DFT results

r2SCAN on r2SCAN+rVV10 geometries predicts that a surface Hf atom (bonded to 6 O, and to Br of the adsorbate; 1.5 Å below the adsorbate-free surface's top heavy atom) beside the adsorbed product of the step O-HfBr3* + H2O → O-HfBr2(OH)* + HBr (earlier: HfBr4 binds at O-H and loses Br as HBr) on hydroxylated monoclinic HfO2 (-111) facet with 2.3 terminal OH and 2.3 μ-OH groups per nm² (surface coverage 0.76 nm⁻²) (remark: the product may have lower forms) has a Bader charge of Hf (ground state) of 2.65 e and a Bader charge of Hf (with the core hole, counting its charge) of 2.75 e.